DFT results

- PbSi3C2Ge2 in P3m1, using the SnSi3C2Ge2 cell parameters: PBE density of states within about 0.2 eV of the Fermi level 0.208 states/eV per atom